Calculated properties

According to HSE06//r2SCAN+rVV10, initially clean α-Al2O3(1-102) after 1:2 replacement of oxygen by fluorine (6.6 O nm⁻² replaced) (1.22 nm² supercell) (remark: a rebuilt layer, which a real surface needn't reach) has a highest occupied energy level in the top half of the slab with respect to vacuum of -10.21 eV and an E_CBM − E_vac for the slab's top half of -2.90 eV.
According to r2SCAN-D4//ωB97X-D3(BJ), the reactant complex of the gas-phase protolysis NiH(tmeda)Cl + H2 → NiH2(tmeda) + HCl (triplet; tmeda: tetramethylethylenediamine) (remark: not checked against measurements; a ground state's spin is unsure) has an enthalpy at 298 K with respect to the infinitely separated reactants of 0.1 kJ mol⁻¹.
At the r²SCAN level, Ca- and W-codoped o-HfO2 (Pca2₁), Ca at 3.12% and W at 3.12% of the cation sublattice (σ = 0, Hf30CaWO64 SQS (one configuration), homogeneous P reversal through P4_2/nmc) (remark: not checked against measurements; probably an upper bound) shows a barrier height for polarization switching of 65.8 meV per formula unit.
At the r²SCAN level, an isolated [100] nanowire with a diameter of 2.03 nm, made of TiSi2 (titanium disilicide) in #70 (a < b < c setting, 111 atoms per wire unit cell, composition Ti37Si74) (remark: not checked against measurements) shows an energy per atom relative to the bulk crystal at 0 K of 0.342 eV per atom and a surface excess energy based on nominal area at 0 K of 1.99 J m-2.
At the rev-vdW-DF2 level, an ordered monolayer of the carboxylic acid C9H18O2 (R-COOH → RCOO* + H*, R = octyl, H* on a surface anion) on bare MgO(100) surface (2-molecule cell, 3.25 molecules/nm²) (remark: not checked against measurements) shows a SAM formation energy per molecule vs the unfunctionalized surface and gas-phase precursor (negative if exothermic) of -1.94 eV and a reaction energy per unit area relative to the uncoated surface and gas-phase molecules (negative = favorable) of -6.3 eV/nm².
At the HSE level, a P_Al center in Al4Sb3As in #215 (ordered phase of the alloy) (remark: spin-orbit coupling matters here, and is left out; a charge may not be stable) shows a transition level ε(2+/1+) measured from the VBM of 0.29 eV and a transition level ε(2+/1+) measured down from the CBM of 1.14 eV.
According to HSE06-D3(BJ)//r2SCAN+rVV10, the reaction I* + H* → HI(g) (recombinative desorption) at two bonded surface atoms (Ge-I and Sn-H) on H/Ge(110) surface, H-covered everywhere but the reaction site (1.36 nm² supercell) (remark: not checked against measurements) has a net reaction energy to the desorbed, separated products of 2.08 eV, a reaction energy ΔE before by-product desorption, products adsorbed of 1.55 eV and a desorption energy of the gaseous product of 0.53 eV.
According to RPBE on r2SCAN geometries, amorphous Cu50Ta50 with one Cu atom replaced by V (averaged over sites) (remark: not checked against measurements; a learned potential made the glass; only 1 site gave a value; sites were chosen for an easy hop of the host's atom) has a solute–vacancy binding energy for an adjacent Cu vacancy (positive = attraction) of -0.12 eV and a migration barrier into a neighboring Cu vacancy of 0.94 eV.
According to optB88-vdW on rev-vdW-DF2 geometries, an ordered monolayer of the phosphonic acid C6H2F5O3P (R-PO(OH)2 → RPO3H* + ½ H2, R = pentafluorophenyl) on bare Ta(110) (3.26 molecules per nm², 2 per cell) (remark: not checked against measurements; noisy by about 0.05 eV) has a substrate work function before coating of 4.97 eV.
At the r2SCAN with a full core hole level, an O atom (neighbours Ga at 1.77 Å (which has 4 O), In at 2.01 Å (5 O)) in InGaZnO4 (amorphous, quench rate = 3 K/ps) (pristine, quenched model 7, 1 eV broadening, energies calibrated against the measured ZnO peak) (remark: such values missed their lab check; a learned potential made the glass) shows an E_onset (O K-edge, σ = 0.25 Mb) of 530.75 eV, an intensity-weighted mean energy of the O K-edge absorption (528–548 eV) of 538.30 eV, an O K-edge NEXAFS peak position (1st of 2) of 533.3 eV and an absorption peak position E_peak at the O K edge (peak 2 of 2) of 538.5 eV.
At the PBEsol on HSE06 geometries level, the La_Hf-W_Hf complex in monoclinic hafnium oxide (charge +2, spin 1/2, about C1 symmetry, nucleus: O with 3 Hf at 2.04 to 2.14 Å, 2.83 Å from the atom with the most spin) (remark: the sign means little, as η is near 1) shows a ¹⁷O quadrupole coupling constant of 0.51 MHz.
According to rev-vdW-DF2, the band of the antisymmetric C-H stretch of CH3 bonded to Pt (4 modes per cell) at the reacting site after the step Pt(MeCp)Me3 → Pt(MeCp)Me2* + Me* on bare Ir(111) surface (1.0 nm² surface cell) (remark: such values missed their lab check in r2SCAN+rVV10; other bonds also changed, which the equation doesn't show; the product may have lower forms) has an ω_harm (intensity-weighted mean) of 3024 1/cm.
According to r²SCAN, hydrogen interstitial (H_i) in a-In-Hf-Zn-O with In:Hf:Zn = 3:1:2 (145-atom model no. 3) (remark: a learned potential made the glass; not checked against measurements; the RPA puts such levels lower in energy) has a thermodynamic transition level (+1/-1) below E_C (most favorable site per charge state, only hydride configurations at q = -1) of -0.83 eV and a +1/-1 transition level depth below the conduction band edge, from the global-minimum site of each charge state of -0.62 eV.
At the r2SCAN+rVV10//rev-vdW-DF2 level, SiFCH3* dissociation into CH3* and SiF* on the Si/Ti-terminated Ti5Si3(0001) surface (remark: the same calculation in rev-vdW-DF2 missed its lab check; run without spin, with rev-vdW-DF2's change with spin added; the program warned about an electronic state) shows an intrinsic activation energy of the surface step, from the adsorbed reactant of 1.60 eV.
At the rev-vdW-DF2 level, atomic I adsorbed on Co/Si-terminated CoSi(100) precovered with 1.3 iPr-amd per nm² (1.56 nm² cell, iPr-amd: N,N'-diisopropylacetamidinate) shows a minimum bond length from adsorbed-species iodine to surface cobalt of 2.65 Å and a minimum bond length from adsorbed-species iodine to surface silicon of 2.92 Å.
According to rev-vdW-DF2, In on W's site in free-standing monolayer 2H-WS2 (remark: such values missed their lab check) has a transition level ε(1-/2-) measured down from the CBM of -0.21 eV.
At the LAK on r2SCAN geometries level, an O atom (bonded to 4 In; 3.61 Å from the defect) at an O vacancy (charge 0; the missing O was bonded to 3 In; nearest metals In at 1.7 Å, In at 1.9 Å, In at 2.0 Å, In at 3.6 Å and Zn at 3.7 Å) in amorphous In-Ga-Zn oxide (In:Ga:Zn = 3:1:1) (remark: such values missed their lab check; a learned potential made the glass; the sign means little, as η is near 1) shows an oxygen-17 quadrupolar coupling C_Q of -1.55 MHz.
According to rev-vdW-DF2, the reaction SiH4* → SiH3* + H* on Ru/Si-terminated CsCl-type RuSi(110) precovered with 3.1 PF3 per nm² (0.97 nm² cell) has a stretched Si-H bond length in the TS geometry (bond breaking) of 3.23 Å, a magnitude of the TS imaginary frequency with the slab atoms held fixed of 449 1/cm, a net Bader charge on the adsorbate in the activated complex of -0.15 e and a ZPE correction to the forward barrier of -0.07 eV.
According to r2SCAN molecular dynamics, one impact of a neutral 25 eV Ar atom on bare TiN(100) (incident along the normal, aimed at a point 0.1 Å from the highest Ti atom, on a line that passes 0.10 Å from Ti 0.2 Å below the top and 0.10 Å from N 2.2 Å below the top, slab at 0 K) (remark: not checked against measurements; one trajectory, not a mean) has a final number of broken substrate bonds of 0.00.
According to ωB97X-D3(BJ), the gas-phase silylation Pt(MeCp)(CH3)3 + Si2Cl6 → Pt(SiCl3)(MeCp)(CH3)2 + SiCl3CH3 has an entropy change from separated reactants to the transition state on the singlet potential energy surface at 298 K and 1 bar of -210.1 J/(mol K) and a ZPE contribution to ΔH‡ relative to the separated reactants on the singlet surface of 3.7 kJ mol⁻¹.
According to transition-state theory on RPBE with PBEsol's prefactor, an isolated Mn adatom at the A step of stepped Rh(111) (square microfacet) (remark: the same calculation in r2SCAN+rVV10 missed its lab check on barriers) has a step-edge diffusion hop rate per path along the lower side of the step at 25 °C of 640000 s⁻¹, a step-edge diffusion hop rate per path along the lower side of the step at 100 °C of 1.5e+07 s⁻¹, a step-edge diffusion hop rate per path along the lower side of the step at 250 °C of 5.6e+08 s⁻¹ and a step-edge diffusion hop rate per path along the lower side of the step at 400 °C of 4.1e+09 s⁻¹.
At the HSE06-D3(BJ)//r2SCAN+rVV10 with a CCSD(T) cluster correction level, the etch step (*O)3Si(CH3) + HCl(g) → (*O)3SiCl + CH4(g) (HCl replacing CH3) on α-cristobalite SiO2(101) with 4.9 single silanols per nm² (1.63 nm² cell) (remark: not checked against measurements) shows a reactant adsorption energy (negative if bound) of -0.46 eV.
According to DD-r2SCAN, Bi on Ge's site next to P on Ge's site in diamond-cubic Ge in Fd-3m (net spin 0 μB at charge +2 and 1 μB at charge +1) (remark: one charge is never the lowest (negative U); the pair isn't bound at some charges; from an extrapolated curve; such barriers missed their lab check, and real ones can be far lower) has a classical electron capture barrier at charge +2 from the configuration coordinate diagram of 0.23 eV, an E_b (Marcus), electron capture, q = +2 of 0.12 eV and a Marcus activation energy for hole capture by the defect in charge state +1 of 0.00 eV.
According to optB86b-vdW on r2SCAN geometries, vacancy-mediated migration of iridium in TiSi (titanium monosilicide) in #62 (on the Si site, paired with a V_Si, axes b < c < a) (remark: not checked against measurements) has a solute–vacancy binding enthalpy at 0 K (positive when the pair is bound) of 0.42 eV.